Calculated properties

We ran r²SCAN on CsK$_2$I$_3$ (P$\bar{3}$m1, #164) and found that its average electron effective mass is 0.35 m_e.

We ran GGA-PBEsol on TiVRh (P2/c, #13) ((001)-plane biaxial strain: +1.5%) and found that its electronic density of states near the Fermi level (within about 0.4 eV) is 1.063 states/eV per atom, its elastic strain energy is 5.473 meV atom⁻¹ and its ⟨σ$_∥$⟩ (tension positive) is 4.057 GPa.

When LiMnN (Pmn2$_1$, #31) (in the unit cell of LiFeN) is calculated with HSE06, the calculated E$_g$ is 0.00 eV.

We ran EAM (force field) on TiCo (Pm-3m) (remark: not the ground state) and found that its V/N is 14.2 Å3/atom.

When Pd4Ge (P-1) is calculated with HSE06, the electronic density of states near the Fermi level (within about 0.2 eV) is 0.357 states/eV per atom.

We ran GGA-PBEsol on Ba$_2$Ag$_4$InSi$_3$ (P$\bar{4}$m2, #115) and found that its incompressibility is 70 GPa.

When HfZr2Ni4Ge4 (Immm) is calculated with HISS, the electronic density of states near the Fermi level (within about 0.4 eV) is 0.275 states/eV per atom.

When MoOs$_3$ (Pmmn, #59) ((100)-plane biaxial strain: +0.75%) is calculated with HSE12s, the electronic density of states near the Fermi level (within about 0.2 eV) is 0.644 states/eV per atom, the elastic strain energy is 4.063 meV atom⁻¹ and the ⟨σ$_∥$⟩ (tension positive) is 6.072 GPa.

We ran GGA-PBEsol on HfPd$_2$Al (P6$_3$/mmc, #194) and found that its V/N is 16.5 Å3/atom.

When calcium nitride chloride (Ca$_2$NCl) (R$\bar{3}$m, #166) is calculated with GLLB-SC, the average electron effective mass is 0.63 m_e.

When Al$_4$P$_3$As (R3m, #160) is calculated with GGA-PBEsol, the V/N is 21.0 Å3/atom.

When Rb$_2$MgMnF$_6$ (P4/mmm, #123) ((001)-plane biaxial strain: +0.5%) is calculated with HSE06 (remark: not the ground state), the out-of-plane strain normal to (001) is -0.367 %.